DFT results

compound; symmetry; system; functional; remark; result
Ta2NbTiS8; Pmm2; -; r2SCAN+SOC; -; "density of states within about 0.4 eV of the Fermi energy 0.471 states/eV per atom; max. atomic spin moment ms 0.339 μB; maximum absolute site-resolved orbital moment m_orb 0.017 μB"
HfAu4Zn; P-1; -; optB88-vdW; -; density of states within about 0.4 eV of the Fermi energy 0.314 states/eV per atom
NiPtAu8; P4/m; -; DFT-HSE06; doubtful: the average over energy may be far from the value at the Fermi level itself, and can even change the other way; density of states within about 0.4 eV of the Fermi energy 0.350 states/eV per atom
TiNb3S5Se3; P3m1; -; rVV10; -; "density of states within about 0.4 eV of the Fermi energy 0.526 states/eV per atom; modulus of rigidity (Hill average) 22.60 GPa; Young's modulus E in the Hill approximation 57.83 GPa; elastic modulus C11 128.6 GPa; elastic modulus C12 31.42 GPa; elastic modulus C13 15.08 GPa"
TaSi5C6; P3m1; -; rSCAN; -; density of states within about 0.4 eV of the Fermi energy 0.173 states/eV per atom
Pt2Cu2AsPS4; Cm; -; DFT (LDA); -; density of states within about 0.4 eV of the Fermi energy 0.158 states/eV per atom
MgCuAl; Imma; -; DFT-r2SCAN; -; density of states within about 0.4 eV of the Fermi energy 0.241 states/eV per atom
TaNiCu4; F-43m; -; TM; -; density of states within about 0.4 eV of the Fermi energy 0.489 states/eV per atom
Hf2ZrIr6Pt3; C2/m; -; DFT-r2SCAN; -; "density of states within about 0.4 eV of the Fermi energy 0.472 states/eV per atom; maximum phonon frequency at Γ (simulation cell) 214.3 cm-1; formation energy referenced to the P4/mmm phases of ZrIr2Pt and HfIr2Pt 0.524 meV atom⁻¹"
V2Pd; C2/m; -; DFT-PBEsol; -; density of states within about 0.4 eV of the Fermi energy 1.025 states/eV per atom
SrCaY2Au4Zn4; C2/m; +2.4% biaxial strain in the (001) plane; SOGGA; doubtful: the average over energy may be far from the value at the Fermi level itself, and can even change the other way; density of states within about 0.4 eV of the Fermi energy 0.621 states/eV per atom
Cd5Sn3Se8; R-3m; -1.5% biaxial strain in the (0001) plane; DFT-HSE06; -; "density of states within about 0.4 eV of the Fermi energy 0.120 states/eV per atom; E_strained − E_unstrained 3.385 meV atom⁻¹; mean in-plane stress σ∥ (positive = tensile) -1.486 GPa"
LaYBi2; C2/m; -; r2SCAN+SOC; -; density of states within about 0.4 eV of the Fermi energy 0.172 states/eV per atom
beta-NiMn; -; -; LDA (VWN); -; "density of states within about 0.4 eV of the Fermi energy 0.840 states/eV per atom; DOS spin polarization near EF -40.21 %; max. atomic spin moment ms 3.389 μB"
NbVS5; Pnma; -; DFT-r2SCAN; -; density of states within about 0.4 eV of the Fermi energy 0.321 states/eV per atom
ZrMoCN; P31m; -; DFT-PBEsol; -; "density of states within about 0.4 eV of the Fermi energy 0.462 states/eV per atom; modulus of rigidity (Hill average) 109.0 GPa; Young's modulus E in the Hill approximation 286.2 GPa; elastic modulus C11 369.6 GPa; elastic modulus C12 208.0 GPa; elastic modulus C13 163.8 GPa"